Q: What does DFT (PBEsol) give for Oᵢ× in Pb₇SnS₆Se₂ [P-1, #2] (32 atoms per supercell, pure elements as reference)?
A: The defect formation energy is -0.31 eV.

Q: What does DFT (PBEsol) give for a neutral Pd vacancy (site 1 of 4) in Pd5Bi2 [P-1] (28-atom cell, Bi-rich)?
A: The defect formation energy is 0.35 eV.

Task: estimate the r2SCAN meta-GGA result for V_Sr× in SrMoNiP₂ [I-4m2, #119] (25 atoms per supercell, pure elements as reference).
Answer: defect formation energy 2.85 eV

Q: What does HSE06 hybrid DFT give for a neutral Si vacancy in ThCo9Si2 [I41/amd] (24-atom cell, from the pure elements) (remark: doubtful: it includes the strain energy of another functional's geometry)?
A: The defect formation energy is 2.10 eV.

Q: What does MACE-MPA-0 (machine-learned potential) give for Nᵢ× in TaP (tantalum phosphide) [I4₁md, #109] (in the phosphorus-rich limit, using a cell of 36 atoms)?
A: The defect formation energy is 1.21 eV.

Task: estimate the r2SCAN+rVV10+SOC result for Hg_Mg× in ordered Mg₀.₅Hg₀.₅Se [I-42d, #122] (32 atoms per supercell, pure elements as reference) (remark: doubtful: it includes the strain energy of another functional's geometry).
Answer: defect formation energy 2.37 eV

Task: estimate the SevenNet-0 (machine-learned potential) result for V_P× in Ac₂PH₂Br [P-3m1, #164] (24 atoms per supercell, pure elements as reference).
Answer: defect formation energy 2.81 eV

Q: What does HSE06 hybrid DFT give for Cuᵢ× in ordered AlP₀.₂As₀.₄Sb₀.₄ [R3m, #160] (40 atoms per supercell, pure elements as reference) (remark: doubtful: it includes the strain energy of another functional's geometry)?
A: The defect formation energy is 1.56 eV.

Q: What does HSE06 hybrid DFT give for Nᵢ× in Mg₂MnAu₉ [P4/mmm, #123] (24 atoms per supercell, pure elements as reference) (remark: doubtful: it includes the strain energy of another functional's geometry)?
A: The defect formation energy is 3.13 eV.

Q: What does HSE06 hybrid DFT give for V_Al× (site 2 of 6) in Al₃N₂P [Cm, #8] (36 atoms per supercell, pure elements as reference) (remark: doubtful: it includes the strain energy of another functional's geometry)?
A: The defect formation energy is 5.39 eV.

Task: estimate the PET-OMat-S (machine-learned potential) result for a neutral Sn-on-Ge antisite (next to 1 Si and 3 Sn) in SnSi2Ge3 [P21] (24-atom cell, from the pure elements).
Answer: defect formation energy 0.51 eV

Q: What does DFT (PBEsol) give for a neutral Ba-on-Zr antisite in Ba3Zr2TaO9 [P-3m1] (30-atom cell, from the pure elements)?
A: The defect formation energy is 2.97 eV.

Task: estimate the HSE06 hybrid DFT result for V_Zr× (12-fold site) in Zr₃Ni₂Si₄ [C2/m, #12] (27 atoms per supercell, pure elements as reference) (remark: doubtful: it includes the strain energy of another functional's geometry).
Answer: defect formation energy 4.43 eV

Task: estimate the DFT (PBEsol) result for Co_Si× (site 1 of 5) in CoNi₄Si₁₀ [C2/m, #12] (45 atoms per supercell, pure elements as reference).
Answer: defect formation energy 0.11 eV

Q: What does HSE06 hybrid DFT give for V_Ti× in Ti₂ZnSn [P4/mmm, #123] (32 atoms per supercell, pure elements as reference) (remark: doubtful: it includes the strain energy of another functional's geometry)?
A: The defect formation energy is 1.62 eV.

Task: estimate the DFT-LDA result for Hᵢ× in D019 Mg₃Y [P6₃/mmc, #194] (in the magnesium-rich limit, using a cell of 24 atoms) (remark: doubtful: it includes the strain energy of another functional's geometry).
Answer: defect formation energy -0.79 eV

Q: What does HSE06 hybrid DFT give for V_Se× (site 6 of 6) in a sheet of SnPt₃S₂Se₆ (36 atoms per supercell, pure elements as reference)?
A: The defect formation energy is 2.22 eV.

Task: estimate the DFT (PBEsol) result for V_Rb× in RbKPtTe₂ [Imm2, #44] (40 atoms per supercell, pure elements as reference).
Answer: defect formation energy 2.18 eV

Q: What does r2SCAN meta-GGA give for In_P× (next to 1 Ga and 3 In) in ordered In₀.₈₇₅Ga₀.₁₂₅P₀.₅As₀.₅ [Pmm2, #25] (32 atoms per supercell, pure elements as reference) (remark: doubtful)?
A: The defect formation energy is 2.34 eV.

Q: What does AM05 give for V_La× (15-fold site) in La₃GaO [C2/m, #12] (30 atoms per supercell, pure elements as reference) (remark: doubtful: it includes the strain energy of another functional's geometry)?
A: The defect formation energy is 2.41 eV.

Task: estimate the r2SCAN+D3(BJ) result for a neutral Te vacancy in TeAsI [P21/m] (24-atom cell, from the pure elements).
Answer: defect formation energy 1.36 eV

Q: What does HSE06 hybrid DFT give for V_Sc× (5-fold site) in Sc₈As₃PTe₃ [R-3m, #166] (30 atoms per supercell, pure elements as reference) (remark: doubtful: it includes the strain energy of another functional's geometry)?
A: The defect formation energy is 2.10 eV.

Task: estimate the DFT-LDA result for Au_Cu× in Au₄Cu [C2/m, #12] (in the gold-rich limit, using a cell of 30 atoms) (remark: doubtful: it includes the strain energy of another functional's geometry).
Answer: defect formation energy -0.03 eV

Q: What does r2SCAN meta-GGA give for a neutral B interstitial in Mg3Zn8Ga [Cm] (36-atom cell, from the pure elements) (remark: doubtful: it includes the strain energy of another functional's geometry)?
A: The defect formation energy is 1.64 eV.